| formula | symmetry | theory | net spin moment [μ_B/atom] |
|---|---|---|---|
| Ca2Pt2Al | Fdd2, No. 43 | r²SCAN | 0.00 |
| tetragonal NaAlH4 | - | HSE06 | 0.00 |